According to r2SCAN+rVV10//rev-vdW-DF2, the dissociation of adsorbed WO2Cl2 into adsorbed WO2Cl and Cl on H-covered, Si-terminated tetragonal WSi2(112) (7.2 H nm⁻²) (1.24 nm² cell) (remark: the same calculation in rev-vdW-DF2 missed its lab check on clean surfaces' barriers; the saddle has no imaginary mode on a rigid slab; the layer rearranges into a higher form than its reference, and a lower one may exist) has a transition-state energy referenced to the vapor-phase reactant of -2.32 eV and a ΔETS relative to the clean surface (gas-phase reference for both) of 0.22 eV. According to r2SCAN+rVV10 on rescaled rev-vdW-DF2 geometries, Pd-substituted Al3Ti(110) (Al-terminated, one Al → Pd, site depth 1.1 Å) (remark: the same calculation in rev-vdW-DF2 missed its lab check on pure metals) has a ΔE_sub (Pd from Pd(s), Al to Al(s)) of -0.04 eV and an energy of the impurity at this site relative to the same kind of site 4.0 Å deep (negative means more stable here) of -0.68 eV. According to ωB97M-V/C-PCM//B3LYP-D4, the aqueous oxidation of the Si-H bond of SiH2(CH3)-H (a cluster model of hydrogen-rich SiC or SiCO) by peracetic acid (3 further explicit waters, etchant at 1 mol/L, multistep oxidation) (remark: this method missed its lab check) has a Δ‡G at 25 °C (greatest increase from the reactants or any preceding local minimum) of 155.4 kJ mol⁻¹ and a log₁₀(k_TST/s⁻¹) per bond (25 °C, [etchant] = 1 M) of -14.4. At the PBEsol ΔSCF on r2SCAN+rVV10 geometries level, a C atom (bonded to H and 2 C) of intact adsorbed hexafluoroacetylacetone (enol) on bare AlN(10-10) (coverage 1.08 per nm²) (remark: its lab check passed, but had no case like this; at best metastable, as a reacted form is lower) shows a C 1s binding energy (referenced to the vacuum level of the adsorbate-free surface, calibrated to one measured line) of 289.70 eV. At the RPBE//r2SCAN+rVV10 level, the reaction O-H* + Si2Cl6 → O-Si(SiCl3)Cl2* + HCl (first ligand exchange; SiCl3 = trichlorosilyl) on hydroxylated wurtzite ZnO(10-10), with 3.0 terminal OH, 3.0 bridging OH and 3.0 H2O per nm² (1.34 nm² cell) (remark: r2SCAN+rVV10 missed its lab check on barriers; a barrierless path may exist; a lower path may exist) shows a TS energy vs. separated reactants of 0.98 eV, a ΔE‡_rev (referenced to an intermediate) of 0.71 eV and an overall kinetic barrier for reaction and desorption (largest cumulative climb between any state and a later one) of 0.98 eV. At the ωB97M-V//ωB97X-D3(BJ) (ωB97X-V for some structures) level, the vapor-phase reaction of Ni(CH2CHCH2)2 with SiH3N(CH3)2 to form Ni(CH2CHCH2)(N(CH3)2) and SiH3CH2CHCH2 (remark: not checked against measurements) shows an enthalpy of reaction at 298 K of 117.9 kJ mol⁻¹, a Gibbs free energy of reaction at 100 °C and 1 bar of 106.7 kJ mol⁻¹, a Gibbs free energy of reaction at 200 °C and 1 bar of 104.4 kJ mol⁻¹, a Gibbs free energy of reaction at 300 °C and 1 bar of 102.2 kJ mol⁻¹ and a Gibbs free energy of reaction at 400 °C and 1 bar of 100.1 kJ mol⁻¹. According to r2SCAN molecular dynamics, the recoil ejection of MoO from the surface of one-layer MoS2 with 0.7 S atoms per nm² replaced by O (kick along the outward normal to the group MoO as a whole with ligands that it shared with its neighbours, which has 5 Mo-S and 2 O-Mo bonds to the surface and whose Mo lies 1.63 Å below the highest atom, 1.40 nm² cell at 0 K, one trajectory after a recoil of 19.47 eV) has a net rise of the MoO over the first 9.29 fs of 0.520 Å, a net rise of the MoO over the first 20.53 fs of 1.03 Å, a net rise of the MoO over the first 34.41 fs of 1.51 Å, a net rise of the MoO over the first 49.85 fs of 2.02 Å, a net rise of the MoO over the first 65.53 fs of 2.53 Å and a net rise of the MoO over the first 81.44 fs of 3.02 Å. At the r2SCAN-D4/SMD//B3LYP-D4 level, the Si–Si bond-breaking reaction of NH4⁺/F⁻ with SiH2F-SiH3, a cluster model for silicon, in water (3 further explicit waters, etchant at 1 mol/L, its parts already together, associative path) (remark: this method missed its lab check; the change with temperature is unreliable) shows a log10(k_Eyring/s⁻¹) per bond at 80 °C with 1 mol/L pre-associated etchant of 1.8. At the HSE06+D3(BJ) level, V_S near the interface of amorphous Al2O3 deposited on monolayer MoS2 (1.5 Å into the monolayer MoS2 from interface 2, at a site bonded to 3 Mo) (remark: one site in one model; a nearby site is lower; a lower state of another sort isn't counted; a broken-symmetry spin state; this method missed its lab check; includes rebonding) shows a mass-weighted displacement ΔQ between charge states -1 and -2 of 2.9 amu^½ Å. At the DFT-r2SCAN level, an O atom (bonded to 4 In; 3.15 Å from the defect) at interstitial H (charge -1; as H on metal; nearest metals In at 1.8 Å, In at 2.3 Å, In at 2.4 Å, In at 3.6 Å and In at 3.7 Å) in non-crystalline In-Zn oxide of metal composition In:Zn = 5:1 (remark: not checked against measurements; a learned potential made the glass; usually not the lowest form at this charge; includes a lasting rearrangement of the glass; without the cell's charged background, about 0.2 eV higher per unit of positive charge; with the core hole its sign may differ) shows an initial-state O 1s binding energy relative to the average for oxygen in the defect-free film of 0.44 eV and an initial-state O 1s core-level binding energy shift relative to the same atom in the defect-free structure of 0.23 eV. At the rev-vdW-DF2 level, solid Cr(C4H6)(CO)4 (C4H6 has SMILES C=CC=C) (molecular crystal, space group P-1, 2 formula units per primitive cell) (remark: this method missed its lab check on differences between like compounds; probably too high, as the crystal has no thermal expansion or disorder) shows an entropy of sublimation at 298 K and 1 bar of 204 J/(mol K). According to rev-vdW-DF2, C2H6 on Rh(100) (remark: this method missed its lab check) has a chemisorption or physisorption energy (negative if bound) of -0.31 eV and a formation energy relative to CH4(g) and H2(g) of 0.40 eV. At the optB88-vdW//rev-vdW-DF2 level, the reaction SiH3CH3* → CH3* + SiH3* on Ru/Si-terminated CsCl-type RuSi(110) precovered with 8.2 CH3 per nm² (0.97 nm² cell) (remark: the same calculation in rev-vdW-DF2 missed its lab check on clean surfaces' barriers; the surface itself rearranges; the layer rearranges into a higher form than its reference, and a lower one may exist; the saddle has no imaginary mode on a rigid slab; the saddle is mainly another motion than the bond's breaking) shows a forward activation barrier from the adsorbed reactant of 2.21 eV and a reverse activation barrier from the separately adsorbed products of 1.10 eV. At the HISS level, V_S + O near the interface of amorphous HfO2 on single-layer WS2 (1.5 Å into the monolayer WS2 from interface 1) (remark: one site in one model; not checked against measurements) shows a passivation reaction energy (negative if exothermic) exchanging atoms with O2 molecules at a Fermi level at mid-gap of monolayer WS2 of -4.44 eV and a passivation reaction energy (negative if exothermic) from H2O, releasing H2 (Fermi level at mid-gap of monolayer WS2) of -1.68 eV. According to harmonic transition-state theory on rev-vdW-DF2, the elementary step (CH3)3CNH2* → (CH3)3CNH* + H* on N(CH3)2-covered Mo(110) with 3.6 preadsorbed N(CH3)2 per nm² (1.12 nm² cell) (remark: this method missed its lab check on clean surfaces' barriers; the layer rearranges into a higher form than its reference, and a lower one may exist; may be too fast, as any rise to the separated fragments isn't counted) has a decadic logarithm of the forward rate coefficient in s⁻¹ at 200 °C of 6.5, a decadic logarithm of the forward rate coefficient in s⁻¹ at 300 °C of 7.6, a decadic logarithm of the forward rate coefficient in s⁻¹ at 400 °C of 8.4 and a log10 of the reactive uptake coefficient at 300 °C, excluding site blocking by the layer of -9.1. According to DFT-PBEsol, anion-substituted WZ AlN ([P] = 8.33% of anions) (stress-free, Al48P4N44 cell, uniform polarization reversal through the layered hexagonal structure) (remark: not checked against measurements) has a switching barrier Eb of 316.6 meV per formula unit, an energy offset of the reversed-polarization state from the starting state, without dopant migration of 0.0 meV per formula unit and a half of the polarisation reversal 2P_s along the c-axis of 126.1 μC cm⁻².